cubic TaRhCo4 intermetallic in F-43m was studied in PBEsol, where its energy of formation equals -0.19 eV per atom. HfFe5 in F-43m was studied in LDA, where its energy of formation equals -0.18 eV per atom. cubic LiRa2ReO6 (lithium radium rhenium oxide) in Fm-3m was studied in HSE06, where its energy of formation equals -2.25 eV per atom. IrRhCoCu in P3m1 was studied in LDA, where its energy of formation equals 0.08 eV per atom. Within r²SCAN, tetragonal Zn6CTeCl6 in P4/mmm is found to have an energy of formation of -0.51 eV per atom. tetragonal Na2MgSnS4 (sodium magnesium tin sulfide) in I-42m was studied in BLYP+D3, where its energy of formation equals -1.27 eV per atom. antiperovskite tetramanganese nitride was studied in PBEsol, where its energy of formation equals -0.27 eV per atom. Experiment gives it a formation enthalpy of -130.5 kJ/mol (298 K). triclinic C6H12P2O8 in P-1 was studied in LDA (remark: doubtful: it includes the strain energy of another functional's geometry), where its energy of formation equals -0.78 eV per atom. Within PET-MAD-S 1.6 (machine-learned potential), MgZn3S2Te2 in R3m is found to have an energy of formation of -0.82 eV per atom. Within SevenNet-l3i5 (machine-learned potential), monoclinic MgHg2S3 (magnesium mercury sulfide) in Cc is found to have an energy of formation of -0.55 eV per atom. Within r²SCAN+rVV10, orthorhombic CaVS3 (calcium vanadium sulfide) in Pnma is found to have an energy of formation of -1.57 eV per atom. Within r²SCAN, orthorhombic Hf2ZnO (hafnium zinc oxide) in Cmcm (remark: doubtful) is found to have an energy of formation of -1.33 eV per atom. Y3NiAl3Ge2 in P-62m was studied in r²SCAN-L (remark: doubtful: it includes the strain energy of another functional's geometry), where its energy of formation equals -0.77 eV per atom. cubic Y2AuCd intermetallic in Fm-3m was studied in r²SCAN, where its energy of formation equals -0.65 eV per atom. orthorhombic FeGe2SeTe2 in Immm was studied in PET-OMat-S (machine-learned potential) (remark: not the ground state), where its energy of formation equals 0.05 eV per atom. monoclinic HfTa2Te6 (hafnium tantalum telluride) in C2/m was studied in LDA (remark: doubtful: it includes the strain energy of another functional's geometry), where its energy of formation equals -0.47 eV per atom.